Relaxed structures from a DFT study of an ordered monolayer of the thiol C11H24S (R-SH → RS* + ½ H2, R = undecyl) on bare Ir(111)

They can include metastable forms, forms that only their symmetry keeps from distorting, and reference structures, such as a clean host or a free molecule. Many lattices were held, and may come from another functional. Learned potentials proposed many of the starting structures, and made any amorphous part.

A slab (11 C, 23 H, 12 Ir and 1 S atoms), relaxed in rev-vdW-DF2 with the first 6 atoms held:
47
Lattice="-4.0664 -2.3477 0 0 -4.6954 0 0 0 42" pbc="T T F"
Ir -2.711 -3.13 1
Ir 0 -3.13 1
Ir -1.355 -0.783 1
Ir -1.355 -3.913 3.213
Ir -2.711 -1.565 3.213
Ir 0 -1.565 3.213
Ir -2.701 -4.709 5.449
Ir -0.004 -4.682 5.447
Ir -1.352 -2.349 5.4
Ir -2.698 -3.125 7.573
Ir -4.055 -5.483 7.705
Ir -1.351 -5.474 7.704
S -0.842 -2.056 9.604
H -2.697 -4.147 10.607
H -3.61 -2.605 10.617
C -3.679 -3.689 10.807
C -0.147 -1.667 12.197
H -0.261 -2.765 12.292
H -1.169 -1.25 12.298
H -2.32 -3.897 13.259
C -3.349 -3.498 13.349
H -3.256 -2.396 13.282
C -3.942 -3.886 14.704
H -4.042 -4.989 14.751
H -0.909 -1.143 14.772
H -2.114 -3.822 15.869
C -3.141 -3.406 15.913
H -3.023 -2.305 15.869
C -3.796 -3.794 17.239
H -3.937 -4.894 17.268
H -0.75 -1.014 17.279
H -2.85 -2.259 18.442
H -2.005 -3.812 18.458
C -3.014 -3.355 18.476
H -3.883 -4.821 19.809
C -3.719 -3.725 19.781
H -0.664 -0.924 19.789
H -1.962 -3.768 21.048
C -2.964 -3.296 21.039
H -2.782 -2.203 21.007
C -3.705 -3.65 22.33
H -0.64 -0.833 22.309
H -3.886 -4.741 22.357
C -2.96 -3.217 23.592
H -2.783 -2.128 23.594
H -1.975 -3.71 23.662
H -3.526 -3.466 24.502

A slab (11 C, 23 H, 12 Ir and 1 S atoms), relaxed in rev-vdW-DF2 with the first 6 atoms held:
47
Lattice="-4.0664 -2.3477 0 0 -4.6954 0 0 0 42" pbc="T T F"
Ir -2.711 -3.13 1
Ir 0 -3.13 1
Ir -1.355 -0.783 1
Ir -1.355 -3.913 3.213
Ir -2.711 -1.565 3.213
Ir 0 -1.565 3.213
Ir -2.706 -4.685 5.449
Ir -1.357 -2.349 5.401
Ir -0.007 -0.01 5.443
Ir -0.01 -3.128 7.564
Ir -2.712 -3.129 7.718
Ir -1.352 -0.786 7.712
S -1.93 -2.025 9.641
H -3.566 -5.009 10.054
C -3.24 -5.885 10.634
H -0.019 -4.242 10.709
H -1.782 -4.871 11.867
C -2.721 -5.442 11.997
H -3.456 -4.718 12.401
H -1.715 -2.545 12.694
C -2.515 -1.858 13.027
H -3.439 -2.468 13.09
H -1.261 -5.381 14.352
C -2.191 -1.286 14.407
H -2.989 -5.265 14.686
H -1.204 -2.993 15.329
H -2.961 -2.973 15.517
C -2.064 -2.323 15.523
C -1.931 -1.675 16.901
H -1.023 -1.039 16.931
H -2.784 -5.678 17.045
H -2.779 -3.338 17.989
H -1.013 -3.317 17.992
C -1.904 -2.663 18.066
C -1.929 -1.967 19.427
H -2.823 -6.008 19.474
H -1.059 -1.287 19.512
H -2.801 -3.62 20.52
H -1.036 -3.553 20.605
C -1.946 -2.921 20.62
H -2.958 -6.268 21.968
C -2.044 -2.196 21.964
H -1.198 -1.489 22.06
H -2.908 -3.851 23.097
H -1.137 -3.741 23.214
C -2.063 -3.144 23.163
H -2.159 -2.592 24.111

A slab (11 C, 23 H, 12 Ir and 1 S atoms), relaxed in rev-vdW-DF2 with the first 6 atoms held:
47
Lattice="-4.0664 -2.3477 0 0 -4.6954 0 0 0 42" pbc="T T F"
Ir -2.711 -3.13 1
Ir 0 -3.13 1
Ir -1.355 -0.783 1
Ir -1.355 -3.913 3.213
Ir -2.711 -1.565 3.213
Ir 0 -1.565 3.213
Ir -2.706 -4.681 5.443
Ir -1.341 -2.355 5.446
Ir -4.055 -2.345 5.409
Ir -1.336 -0.774 7.579
Ir -2.717 -3.139 7.703
Ir -0.006 -3.141 7.703
S -3.144 -1.821 9.599
H -0.375 -1.268 10.63
H -1.268 -4.411 10.652
C -0.288 -0.188 10.828
C -3.785 -2.226 12.207
H -3.658 -5.826 12.307
H -2.765 -2.654 12.282
H -1.582 -4.652 13.321
H -0.697 -1.488 13.291
C -0.564 -0.392 13.374
C -3.989 -2.393 14.719
H -3.848 -5.99 14.778
H -2.97 -2.827 14.755
H -1.733 -4.779 15.911
H -0.848 -1.614 15.895
C -0.712 -0.515 15.94
H -3.962 -6.08 17.292
H -3.079 -2.915 17.278
C -0.035 -0.136 17.256
H -1.82 -4.857 18.484
H -0.928 -1.688 18.477
C -0.797 -0.587 18.502
H -4.026 -6.131 19.819
H -3.146 -2.968 19.818
C -0.101 -0.188 19.803
H -1.874 -4.888 21.048
H -0.984 -1.719 21.055
C -0.851 -0.619 21.063
H -0.006 -3.799 22.351
H -3.192 -2.98 22.363
C -0.145 -0.202 22.354
H -1.903 -4.869 23.648
C -0.896 -0.623 23.616
H -1.022 -1.719 23.657
H -0.361 -0.313 24.528

A slab (22 C, 46 H, 28 Ir and 2 S atoms), relaxed in rev-vdW-DF2 with the first 14 atoms held:
98
Lattice="-9.4882 -2.3477 0 0 -4.6954 0 0 0 42" pbc="T T F"
Ir -6.777 -5.478 1
Ir -4.066 -5.478 1
Ir -8.133 -3.13 1
Ir -5.422 -3.13 1
Ir -2.711 -3.13 1
Ir 0 -3.13 1
Ir -1.355 -0.783 1
Ir -8.133 -6.261 3.213
Ir -6.777 -3.913 3.213
Ir -4.066 -3.913 3.213
Ir -1.355 -3.913 3.213
Ir -5.422 -1.565 3.213
Ir -2.711 -1.565 3.213
Ir 0 -1.565 3.213
Ir -8.124 -4.703 5.416
Ir -2.715 -4.695 5.41
Ir -0.007 -4.696 5.418
Ir -6.772 -2.346 5.415
Ir -1.364 -2.335 5.44
Ir -5.428 -4.687 5.45
Ir -4.064 -2.355 5.451
Ir -9.455 -5.451 7.574
Ir -4.061 -5.477 7.577
Ir -8.157 -3.161 7.594
Ir -6.799 -5.487 7.716
Ir -5.419 -3.125 7.719
Ir -2.71 -3.132 7.715
Ir -1.339 -0.78 7.706
S -2.099 -4.368 9.618
S -6.347 -2.083 9.623
H -0.006 -3.12 9.956
H -4.508 -5.253 10.114
C -0.74 -3.63 10.617
C -5.203 -5.842 10.735
H -8.978 -3.025 10.808
H -3.748 -2.675 11.141
H -1.23 -2.854 11.232
H -5.87 -5.129 11.258
C -0.071 -4.701 11.468
C -4.462 -2.05 11.709
H -7.908 -5.774 12.034
H -0.84 -0.629 11.964
H -5.168 -2.746 12.203
H -3.048 -5.207 12.266
C -8.656 -6.423 12.528
H -7.286 -3.385 12.784
C -3.721 -1.23 12.772
H -9.261 -5.751 13.168
H -2.189 -2.704 13.189
H -4.449 -5.308 13.336
C -7.942 -2.749 13.411
C -2.917 -2.086 13.751
H -8.686 -3.434 13.864
H -6.408 -6.068 14.062
H -3.591 -2.807 14.254
H -1.508 -0.534 14.303
C -7.127 -2.081 14.516
H -5.679 -3.665 14.815
C -2.172 -1.266 14.805
H -7.804 -6.155 15.135
H -0.623 -2.727 15.19
H -2.9 -5.355 15.381
C -6.373 -3.052 15.424
C -1.352 -2.123 15.768
H -7.087 -3.767 15.877
H -4.898 -1.607 16.069
H -9.422 -2.934 16.336
H -2.017 -2.856 16.265
C -5.595 -2.336 16.527
H -4.1 -3.869 16.849
C -0.606 -1.315 16.829
H -6.3 -1.733 17.133
H -8.554 -5.134 17.219
C -4.815 -3.271 17.45
H -1.333 -0.709 17.405
C -9.289 -4.534 17.793
H -5.508 -4.003 17.907
H -3.37 -1.791 18.088
H -0.476 -2.922 18.271
H -7.868 -3.016 18.4
C -4.057 -2.527 18.549
H -2.539 -4.027 18.886
C -8.559 -3.74 18.875
H -4.775 -1.93 19.145
H -7.049 -5.232 19.284
H -9.291 -3.129 19.44
C -3.267 -3.443 19.483
C -7.781 -4.624 19.85
H -3.951 -4.186 19.933
H -1.835 -1.941 20.162
H -8.475 -5.347 20.317
H -6.349 -3.108 20.496
C -2.535 -2.681 20.586
C -7.058 -3.828 20.937
H -1.957 -3.358 21.235
H -3.247 -2.132 21.225
H -7.774 -3.255 21.549
H -6.492 -4.487 21.615

A slab (22 C, 46 H, 28 Ir and 2 S atoms), relaxed in rev-vdW-DF2 with the first 14 atoms held:
98
Lattice="-9.4882 -2.3477 0 0 -4.6954 0 0 0 42" pbc="T T F"
Ir -6.777 -5.478 1
Ir -4.066 -5.478 1
Ir -8.133 -3.13 1
Ir -5.422 -3.13 1
Ir -2.711 -3.13 1
Ir 0 -3.13 1
Ir -1.355 -0.783 1
Ir -8.133 -6.261 3.213
Ir -6.777 -3.913 3.213
Ir -4.066 -3.913 3.213
Ir -1.355 -3.913 3.213
Ir -5.422 -1.565 3.213
Ir -2.711 -1.565 3.213
Ir 0 -1.565 3.213
Ir -9.481 -7.035 5.445
Ir -8.139 -4.7 5.421
Ir -5.433 -4.692 5.411
Ir -2.704 -4.688 5.402
Ir -4.068 -2.346 5.406
Ir -6.783 -2.367 5.466
Ir -1.356 -2.35 5.453
Ir -6.754 -5.497 7.591
Ir -4.061 -5.465 7.563
Ir -1.383 -0.752 7.594
Ir -8.117 -3.141 7.721
Ir -5.423 -3.127 7.72
Ir -2.707 -3.136 7.708
Ir -0.002 -3.133 7.708
S -8.991 -4.226 9.63
S -4.036 -2.892 9.613
H -6.886 -5.439 9.891
H -4.487 -5.186 10.314
H -2.057 -5.108 10.642
C -7.577 -4.919 10.595
C -4.053 -4.298 10.797
H -7.043 -4.036 10.987
H -8.534 -6.734 11.273
C -2.685 -4.596 11.396
H -4.75 -3.953 11.583
C -8.008 -5.863 11.706
H -2.162 -3.653 11.653
H -6.065 -2.11 11.823
H -8.731 -5.361 12.377
H -3.378 -1.701 12.374
C -6.781 -6.309 12.508
C -2.851 -0.767 12.648
H -0.88 -1.657 12.665
H -6.251 -5.412 12.885
H -7.597 -3.449 13.337
H -3.518 -4.941 13.363
C -1.547 -1.114 13.362
H -1.011 -4.878 13.633
C -7.089 -2.531 13.69
H -5.116 -3.417 13.811
H -2.316 -2.888 14.334
H -7.81 -2.031 14.364
C -5.833 -2.9 14.48
C -1.793 -1.953 14.617
H -9.314 -5.191 14.749
H -5.319 -1.973 14.802
H -2.495 -1.41 15.281
H -6.623 -4.704 15.387
C -0.531 -2.298 15.405
C -6.105 -3.776 15.701
H -0.01 -1.365 15.698
H -4.141 -4.678 15.816
H -1.351 -4.062 16.356
H -6.813 -3.253 16.373
C -4.841 -4.134 16.481
C -0.816 -3.137 16.651
H -8.35 -6.398 16.773
H -4.314 -3.204 16.772
H -1.514 -2.585 17.311
C -9.048 -5.851 17.438
H -5.642 -5.904 17.437
C -5.117 -4.973 17.727
H -8.515 -4.927 17.734
H -3.165 -1.201 17.879
H -5.82 -4.426 18.385
H -0.389 -0.571 18.387
C -3.86 -5.321 18.522
C -9.326 -6.698 18.679
H -3.322 -4.39 18.788
H -7.391 -2.952 18.755
H -0.516 -3.797 19.358
C -8.057 -2.392 19.437
H -4.674 -2.361 19.526
H -7.502 -6.172 19.714
C -4.15 -1.424 19.794
H -2.175 -2.329 19.988
H -4.856 -5.547 20.426
H -8.891 -4.144 20.436
C -2.888 -1.745 20.594
C -8.333 -3.226 20.687
H -2.371 -0.822 20.907
H -7.4 -3.527 21.19
H -8.939 -2.661 21.415
H -3.114 -2.328 21.5

A slab (22 C, 46 H, 28 Ir and 2 S atoms), relaxed in rev-vdW-DF2 with the first 14 atoms held:
98
Lattice="-9.4882 -2.3477 0 0 -4.6954 0 0 0 42" pbc="T T F"
Ir -6.777 -5.478 1
Ir -4.066 -5.478 1
Ir -8.133 -3.13 1
Ir -5.422 -3.13 1
Ir -2.711 -3.13 1
Ir 0 -3.13 1
Ir -1.355 -0.783 1
Ir -8.133 -6.261 3.213
Ir -6.777 -3.913 3.213
Ir -4.066 -3.913 3.213
Ir -1.355 -3.913 3.213
Ir -5.422 -1.565 3.213
Ir -2.711 -1.565 3.213
Ir 0 -1.565 3.213
Ir -8.144 -4.702 5.445
Ir -5.433 -4.693 5.422
Ir -2.7 -4.691 5.422
Ir -9.479 -2.354 5.447
Ir -6.787 -2.329 5.442
Ir -4.067 -2.347 5.39
Ir -1.346 -2.329 5.441
Ir -4.067 -5.484 7.62
Ir -5.376 -3.1 7.581
Ir -2.757 -3.101 7.581
Ir -6.74 -5.479 7.714
Ir -8.1 -3.162 7.668
Ir -0.036 -3.165 7.671
Ir -1.394 -0.781 7.718
S -7.536 -4.376 9.616
S -0.603 -4.366 9.631
H -2.598 -2.959 9.991
H -5.581 -2.94 10.03
C -1.862 -3.478 10.639
C -6.263 -3.538 10.666
H -3.253 -5.067 11.062
H -5.683 -4.358 11.125
H -1.272 -2.699 11.161
H -7.57 -1.903 11.186
C -2.541 -4.424 11.619
C -6.975 -2.675 11.709
H -1.792 -5.102 12.073
H -8.626 -4.025 12.066
H -3.942 -2.906 12.269
H -6.204 -2.134 12.294
C -3.261 -3.65 12.726
C -7.876 -3.467 12.658
H -4.801 -5.117 13.122
H -9.212 -6.53 13.157
H -7.275 -4.232 13.186
H -2.514 -3.063 13.296
C -4.045 -4.538 13.689
C -8.604 -2.599 13.683
H -0.764 -1.616 14.002
H -3.366 -5.289 14.136
H -5.38 -2.967 14.345
H -7.866 -2.035 14.289
C -0.009 -1.076 14.61
C -4.74 -3.748 14.797
H -6.336 -5.169 15.128
H -8.887 -4.211 15.094
H -1.348 -4.176 15.213
H -3.978 -3.205 15.391
C -5.586 -4.615 15.728
C -0.719 -0.259 15.689
H -2.349 -1.645 16.023
H -4.946 -5.388 16.197
H -9.453 -6.757 16.289
H -6.919 -3.025 16.345
C -1.58 -1.114 16.62
C -6.301 -3.815 16.815
H -7.959 -5.171 17.104
H -0.952 -1.904 17.073
H -2.883 -4.208 17.275
H -5.55 -3.283 17.431
C -2.264 -5.007 17.727
C -7.181 -4.676 17.72
H -3.9 -1.693 18.053
H -6.574 -5.494 18.152
H -1.493 -4.488 18.329
H -8.433 -3.052 18.415
C -3.135 -1.162 18.653
C -7.853 -3.891 18.846
H -0.063 -2.856 19.081
H -2.516 -1.952 19.119
H -4.429 -4.243 19.275
H -7.074 -3.428 19.483
C -3.828 -5.042 19.747
C -8.772 -4.746 19.72
H -8.193 -5.587 20.143
H -5.509 -1.698 20.073
H -3.061 -4.526 20.355
H -0.532 -0.763 20.454
C -4.719 -1.193 20.654
C -9.432 -3.957 20.849
H -4.136 -1.975 21.168
H -5.212 -5.276 21.425
H -0.622 -2.242 21.444
H -8.676 -3.541 21.535

A slab (11 C, 23 H, 16 Ir and 1 S atoms), relaxed in rev-vdW-DF2 with the first 8 atoms held:
51
Lattice="2.7109 4.6954 0 -2.7109 4.6954 0 0 0 42" pbc="T T F"
Ir 0 1.565 1
Ir -1.355 3.913 1
Ir 1.355 3.913 1
Ir 0 6.261 1
Ir 0 3.13 3.213
Ir -1.355 5.478 3.213
Ir 1.356 5.478 3.213
Ir 0 7.826 3.213
Ir -0.001 0.002 5.415
Ir 1.355 2.347 5.414
Ir 1.348 7.047 5.436
Ir -0.011 4.7 5.458
Ir 0.045 1.539 7.594
Ir 1.343 3.921 7.593
Ir -1.338 3.9 7.728
Ir 0.019 6.25 7.721
S 0.542 7.499 9.634
H 0.033 1.775 9.992
C -0.84 2.011 10.641
H 1.133 4.692 10.582
C 1.352 5.462 11.346
H -0.527 2.796 11.355
H -2.09 4.753 11.852
H 0.395 5.686 11.855
H -0.966 7.561 12.277
C 2.365 4.931 12.365
C 1.905 3.644 13.048
H -0.151 1.012 13.13
H 0.92 3.813 13.526
H -1.542 2.967 13.624
H -0.424 5.75 14.024
C 0.181 7.828 14.098
C -0.272 6.54 14.785
H 0.342 8.614 14.862
H -1.264 6.703 15.251
H 1.7 5.875 15.377
H 0.102 3.966 15.774
C 0.71 6.041 15.846
C 0.257 4.754 16.537
H 0.863 6.832 16.604
H -0.732 4.918 17.007
H 2.227 4.072 17.13
H 0.616 2.176 17.495
C 1.236 4.242 17.595
C 0.765 2.952 18.268
H 1.391 5.023 18.365
H -0.23 3.124 18.721
H 0.022 6.957 18.909
C -0.98 7.131 19.334
H -1.329 6.182 19.771
H -0.87 7.859 20.155

A slab (11 C, 23 H, 16 Ir and 1 S atoms), relaxed in rev-vdW-DF2 with the first 8 atoms held:
51
Lattice="-5.4218 0 0 0 -4.6954 0 0 0 42" pbc="T T F"
Ir -2.711 -3.13 1
Ir 0 -3.13 1
Ir -4.066 -0.783 1
Ir -1.355 -0.783 1
Ir -4.066 -3.913 3.213
Ir -1.355 -3.913 3.213
Ir -2.711 -1.565 3.213
Ir 0 -1.565 3.213
Ir -5.421 -4.684 5.444
Ir -4.074 -2.344 5.423
Ir -1.352 -2.348 5.416
Ir -2.721 -0.004 5.422
Ir -2.683 -3.163 7.589
Ir -1.383 -0.766 7.59
Ir -5.412 -3.128 7.701
Ir -4.045 -0.796 7.703
S -4.894 -1.863 9.613
H -2.899 -3.25 9.948
C -3.567 -2.668 10.619
H -2.256 -0.967 10.723
H -4.1 -3.392 11.264
C -2.779 -1.648 11.423
H -1.094 -2.964 11.72
H -3.465 -1.024 12.027
C -1.763 -2.334 12.338
H -0.397 -0.664 12.473
H -2.291 -3.031 13.019
C -0.931 -1.351 13.16
H -4.67 -2.674 13.471
H -1.604 -0.713 13.765
C -5.353 -2.048 14.08
H -3.98 -0.384 14.295
H -0.473 -2.758 14.736
C -4.527 -1.096 14.944
H -2.859 -2.441 15.221
H -5.206 -0.477 15.562
C -3.538 -1.83 15.848
H -2.147 -0.191 16.122
H -4.091 -2.554 16.477
C -2.705 -0.917 16.746
H -1.055 -2.292 16.984
H -3.376 -0.311 17.384
C -1.727 -1.692 17.628
H -0.326 -0.076 17.943
H -2.289 -2.425 18.238
C -0.886 -0.811 18.551
H -4.654 -2.211 18.793
H -1.558 -0.216 19.198
C -5.339 -1.614 19.416
H -0.458 -2.313 20.073
H -4.726 -0.96 20.056

A slab (11 C, 23 H, 16 Ir and 1 S atoms), relaxed in rev-vdW-DF2 with the first 8 atoms held:
51
Lattice="-5.4218 0 0 0 -4.6954 0 0 0 42" pbc="T T F"
Ir -2.711 -3.13 1
Ir 0 -3.13 1
Ir -4.066 -0.783 1
Ir -1.355 -0.783 1
Ir -4.066 -3.913 3.213
Ir -1.355 -3.913 3.213
Ir -2.711 -1.565 3.213
Ir 0 -1.565 3.213
Ir -0.005 -4.686 5.441
Ir -4.073 -2.353 5.421
Ir -1.353 -2.343 5.422
Ir -2.702 -0.007 5.423
Ir -2.737 -3.157 7.597
Ir -4.035 -0.759 7.579
Ir -0.008 -3.127 7.7
Ir -1.358 -0.785 7.708
S -0.797 -2.031 9.632
H -4.084 -0.846 9.779
C -4.739 -1.37 10.519
H -4.178 -2.262 10.849
H -0.227 -4.271 11.31
H -3.15 -4.098 11.483
C -5.045 -0.429 11.672
C -3.72 -4.634 12.27
H -0.228 -0.942 12.446
H -3.097 -0.816 12.534
H -1.982 -2.707 13.217
H -4.494 -2.861 13.258
C -3.862 -3.737 13.498
C -2.503 -3.266 14.021
H -1.868 -4.149 14.23
H -4.398 -4.284 14.299
H -0.705 -1.367 14.985
H -3.22 -1.512 15.073
C -2.587 -2.398 15.275
C -1.219 -1.941 15.783
H -0.582 -2.828 15.97
H -3.105 -2.96 16.076
H -4.844 -0.039 16.777
H -1.933 -0.207 16.866
C -1.294 -1.092 17.051
C -5.35 -0.635 17.563
H -4.705 -1.52 17.729
H -1.805 -1.669 17.846
H -3.532 -3.453 18.597
H -0.644 -3.625 18.68
C -0.003 -4.51 18.85
C -4.053 -4.062 19.355
H -0.51 -0.41 19.631
H -3.41 -0.234 19.576
H -4.133 -3.459 20.272
